When H2 adsorbed on Ru(0001) precovered with 1.3 cymene per nm² (1.59 nm² cell, cymene: p-cymene) is calculated with rev-vdW-DF2 (remark: this method missed its lab check on clean surfaces; an adsorbed state may be short-lived; it may split as it lands; the clean surface's cell may differ in width), the coverage-induced change in adsorption energy from the clean surface (positive if weaker) is 0.11 eV.
We ran RPBE//rev-vdW-DF2 on MoOI2(ads) on O-precovered Mo(110) with an O areal density of 8.0 × 10^14 cm⁻² (surface cell area 1.12 nm²) (remark: the same calculation in rev-vdW-DF2 missed its lab check on clean surfaces; the layer rearranges into a higher form than its reference, and a lower one may exist; an adsorbed state may be short-lived) and found that its coverage-induced change in adsorption energy from the clean surface (positive if weaker) is 1.93 eV.
When Ir(acac)(CO)2 adsorbed on Ir(111) precovered with 11.2 Al per nm² (1.61 nm² cell, acac: acetylacetonate) is calculated with rev-vdW-DF2 (remark: this method missed its lab check on clean surfaces; the surface itself rearranges; a bond is so stretched that an adsorbate may be little more than its pieces; the layer rearranges into a higher form than its reference, and a lower one may exist; it may split as it lands; the search may have missed a lower arrangement of the layer; it binds differently on the clean surface), the coverage-induced change in adsorption energy from the clean surface (positive if weaker) is -0.90 eV.
When adsorbed H2 on Rh(111) with preadsorbed CO at 9.9 per nm² (surface cell area 1.01 nm²) is calculated with optB88-vdW//rev-vdW-DF2 (remark: the same calculation in rev-vdW-DF2 missed its lab check on clean surfaces; it may split as it lands), the coverage-induced change in adsorption energy from the clean surface (positive if weaker) is 0.31 eV.
We ran RPBE//rev-vdW-DF2 on HI on the Al-terminated CuAl2(001) slab (θ phase, initial O adatom density 13.7 per nm²) (surface cell area 1.46 nm²) (remark: the same calculation in rev-vdW-DF2 missed its lab check on clean surfaces; the surface itself rearranges; the layer rearranges into a lower form than its reference; an adsorbed state may be short-lived; the layer has a lower arrangement that the search missed; may include a further rebuilding of the surface; it binds differently on the clean surface) and found that its coverage-induced change in adsorption energy from the clean surface (positive if weaker) is 0.81 eV.